{"formula": "β-CuCNS", "sg": "R3m", "case": "In substituting for Cu, 1 in 8", "xc": "SCAN+rVV10", "remark": "doubtful: it includes the strain energy of another functional's geometry", "substitution energy [eV]": 0.80}
{"formula": "Ag₂Bi₂O₂SSe", "sg": "P4mm", "case": "Sb_{Bi} center (site 2 of 2), sublattice concentration 1/8", "xc": "r2SCAN+rVV10", "remark": "doubtful: it includes the strain energy of another functional's geometry", "substitution energy [eV]": 0.35}